First-principles data

Within rSCAN, ordered Ga0.5Al0.5N (space group P3m1) (ε_biax = +3% in the (0001) plane, all other strains zero) is found to have an energy relative to the unstrained cell of 30.14 meV/atom and a mean in-plane stress, positive in tension of 14.13 GPa.